Simulation summary

Hf2AlN MAX phase [P63/mmc] by r2SCANh -> magnetization M 0.00 μB per atom